Sr₄CaPtPb₂ (Fmmm)
functional: DFT-r2SCAN
volume: 34.8 Å3/atom

BiB2O3F3 (P1)
functional: DFT-r2SCAN
theoretical density: 5.04 g/cc
energy relative to the most stable decomposition products: 25 meV/atom
E_coh per atom: 5.42 eV atom⁻¹

cesium chromium tribromide (CsCrBr₃) (P4/mbm)
functional: r²SCAN+U+rVV10
theoretical density: 4.65 g/cc
energy relative to the most stable decomposition products: 22 meV/atom
electronic density of states at the Fermi level N(EF): 0.06 per eV per atom

ThCo₃Ni₂ (P6/mmm)
functional: DFT-r2SCAN
magnetic moment: 0.00 Bohr magnetons per atom

Mn2VCl6 (P-31m)
functional: r²SCAN+U
maximum atomic magnetic moment μ_max: 4.49 μ_B
net magnetization: 0.41 T
energy gain of the FM state over the most stable alternative spin configuration: -11.9 meV per magnetic atom

Cs₂Mg₃S₄ (C222)
functional: DFT-HSE06
volume: 28.3 Å3/atom

KCo₂F₆ (P2₁/m)
functional: r²SCAN+U
theoretical density: 3.64 g/cc
energy relative to the most stable decomposition products: 29 meV/atom

lithium orthothiosilicate (Li₄SiS₄) (P4₂/nmc)
functional: DFT-HSE06
calculated band gap: 4.89 eV

LiTi₂In (I4/mmm)
functional: DFT-r2SCAN
magnetic moment: 0.00 Bohr magnetons per atom

VCrBe₄ (F-43m)
functional: DFT-r2SCAN
bulk modulus B: 130 GPa

Ti2Pd2Sn (P4/mbm)
functional: DFT-r2SCAN
remark: the magnetic order is undecided
maximum atomic magnetic moment μ_max: 0.09 μ_B
net magnetization: 0.03 T
magnitude of the spin polarization at the Fermi level: 3 %
energy gain of the FM state over the most stable alternative spin configuration: 1 meV per magnetic atom

LiBeBO₃ (P-6c2)
functional: DFT-r2SCAN
theoretical density: 2.44 g/cc
energy relative to the most stable decomposition products: 69 meV/atom
E_coh per atom: 5.98 eV atom⁻¹

RbSbF6 (Fm-3m)
functional: DFT-r2SCAN
theoretical density: 2.58 g/cc
energy relative to the most stable decomposition products: 32 meV/atom
E_coh per atom: 3.83 eV atom⁻¹

In2SbAs (P-4m2)
functional: DFT-r2SCAN
magnetic moment: 0.00 Bohr magnetons per atom

Si₃I₆Cl₂ (C2)
functional: rev-vdW-DF2
volume: 37.0 Å3/atom

CuNCl (C2/m)
functional: r²SCAN+D3
magnetic moment: 0.00 Bohr magnetons per atom